DFT results

Ge1 Si1 Ti1(010) surface [C2/c], 16.7 Å thick layer by MACE-MPA-0 (machine-learned potential) => E_surf 1.45 J/m^2
As2 Pd2 Sr1(100) surface [I4/mmm], 6.7 Å thick layer by PET-MAD-S 1.6 (machine-learned potential) => E_surf 0.86 J/m^2
Pb3 Se2 Te1(001) surface [Immm], 13.2 Å thick layer by PET-OMat-S (machine-learned potential) => E_surf 0.28 J/m^2
Al1 Co1 W1(0001) surface [P3112], 4.3 Å thick layer by r2SCAN (remark: doubtful: it includes the strain energy of another functional's geometry) => E_surf 1.88 J/m^2
Al1 Ga1 In2 N4(11-20) surface [R3m], 5.0 Å thick layer by PBE (remark: doubtful: it includes the strain energy of another functional's geometry) => E_surf 1.41 J/m^2
MgZnO2 [P3m1], (11-20) surface, 4.9 Å film by PBE => E_surf 1.14 J/m^2
Pt1 Si2 Ti1(100) surface [Pmn21], 5.4 Å thick layer by PET-OMAD-S (machine-learned potential) => E_surf 1.74 J/m^2
Cd1 Pb1 Te2(11-20) surface [R-3m], 6.5 Å thick layer by SevenNet-0 (machine-learned potential) => E_surf 0.25 J/m^2